- ZrNb₂Sb (Cmcm, #63): r2SCAN meta-GGA mean Bader basin volume V_Bader of Zr 16.9 Å^3, mean Bader basin volume V_Bader of Nb 18.1 Å^3, mean Bader basin volume V_Bader of Sb 28.1 Å^3
- CaNiSi₂ (Cmcm, #63): r2SCAN meta-GGA mean Bader basin volume V_Bader of Ca 12.7 Å^3, mean Bader basin volume V_Bader of Ni 15.8 Å^3, mean Bader basin volume V_Bader of Si 19.1 Å^3
- C₁₅H₁₅N₃O₅ (P1̄, #2): r2SCAN+rVV10 mean Bader basin volume V_Bader of C 8.8 Å^3, mean Bader basin volume V_Bader of H 5.2 Å^3, mean Bader basin volume V_Bader of O 17.0 Å^3, mean Bader basin volume V_Bader of N 13.6 Å^3
- Bi2O2S (C2/c): r2SCAN meta-GGA mean Bader basin volume V_Bader of Bi 21.0 Å^3, mean Bader basin volume V_Bader of O 14.3 Å^3, mean Bader basin volume V_Bader of S 30.4 Å^3
- LaY(AsO₄)₂ (I4̄, #82): r2SCAN meta-GGA mean Bader basin volume V_Bader of La 17.1 Å^3, mean Bader basin volume V_Bader of Y 12.4 Å^3, mean Bader basin volume V_Bader of As 7.0 Å^3, mean Bader basin volume V_Bader of O 13.3 Å^3
- TlGe₃Br₇ (C2/m, #12): r2SCAN+rVV10 mean Bader basin volume V_Bader of Tl 32.5 Å^3, mean Bader basin volume V_Bader of Ge 18.2 Å^3, mean Bader basin volume V_Bader of Br 32.4 Å^3
- Sr2MnMoN4 (Pmmn): r2SCAN meta-GGA mean Bader basin volume V_Bader of Sr 17.7 Å^3, mean Bader basin volume V_Bader of Mn 13.4 Å^3, mean Bader basin volume V_Bader of Mo 12.3 Å^3, mean Bader basin volume V_Bader of N 16.5 Å^3
- C₁₁H₁₇NO₃S (P1̄, #2): r2SCAN+rVV10 mean Bader basin volume V_Bader of C 9.6 Å^3, mean Bader basin volume V_Bader of H 6.1 Å^3, mean Bader basin volume V_Bader of O 17.1 Å^3, mean Bader basin volume V_Bader of N 13.1 Å^3, mean Bader basin volume V_Bader of S 5.4 Å^3
- TiPd₄Al₃ (R3̄m, #166): r2SCAN meta-GGA mean Bader basin volume V_Bader of Ti 9.5 Å^3, mean Bader basin volume V_Bader of Pd 21.4 Å^3, mean Bader basin volume V_Bader of Al 7.3 Å^3
- Hf3Pd2Ga4 (C2/m): r2SCAN meta-GGA mean Bader basin volume V_Bader of Hf 14.9 Å^3, mean Bader basin volume V_Bader of Pd 20.1 Å^3, mean Bader basin volume V_Bader of Ga 17.0 Å^3
- K₅PaO₅ (C2/m, #12): r2SCAN meta-GGA mean Bader basin volume V_Bader of K 20.0 Å^3, mean Bader basin volume V_Bader of Pa 16.9 Å^3, mean Bader basin volume V_Bader of O 17.7 Å^3
- CaAl2Si2-type BaCd₂As₂ (P3̄m1, #164): r2SCAN+rVV10 mean Bader basin volume V_Bader of Ba 27.3 Å^3, mean Bader basin volume V_Bader of Cd 22.5 Å^3, mean Bader basin volume V_Bader of As 31.9 Å^3
- Ca₃Pd₂Au₂Ge₄ (Immm, #71): r2SCAN meta-GGA mean Bader basin volume V_Bader of Ca 14.2 Å^3, mean Bader basin volume V_Bader of Pd 20.6 Å^3, mean Bader basin volume V_Bader of Au 30.1 Å^3, mean Bader basin volume V_Bader of Ge 21.7 Å^3
- MgRhZn₆ (P6/mmm, #191): r2SCAN meta-GGA mean Bader basin volume V_Bader of Mg 5.8 Å^3, mean Bader basin volume V_Bader of Rh 20.1 Å^3, mean Bader basin volume V_Bader of Zn 15.4 Å^3
- Gd₃Ni₇B₂ (P6₃/mmc, #194): r2SCAN meta-GGA mean Bader basin volume V_Bader of Gd 16.1 Å^3, mean Bader basin volume V_Bader of Ni 13.5 Å^3, mean Bader basin volume V_Bader of B 8.1 Å^3
- CeNiSn (Pnma, #62): r2SCAN meta-GGA mean Bader basin volume V_Bader of Ce 21.7 Å^3, mean Bader basin volume V_Bader of Ni 17.9 Å^3, mean Bader basin volume V_Bader of Sn 25.3 Å^3